Calculated properties

ωB97M-V//PBE0-D3(BJ) predicts that the gas-phase reaction Ru(C6H6)(chd) → Ru(chd) + C6H6 (chd: 1,3-cyclohexadiene) (remark: not checked against measurements; unsure, as CCSD(T) disagrees) has a bond dissociation enthalpy at 298 K of 298.6 kJ/mol, a Gibbs energy of reaction at 298 K and 1 bar of 246 kJ/mol, a Gibbs energy of reaction at 500 K and 1 bar of 210 kJ/mol and a Gibbs energy of reaction at 700 K and 1 bar of 175 kJ/mol.
LC-ωPBE-D3(BJ)/SMD//B3LYP-D4 gives the reaction of H₂O with SiH(OH)(SiH₃)₂ in water to give SiH(OH)₂(SiH₃) and SiH₄ (undissociated molecules at 1 mol/L in pure water, no explicit solvent) (remark: checked against only a few measurements) a Gibbs energy of reaction at 25 °C of -95.6 kJ/mol.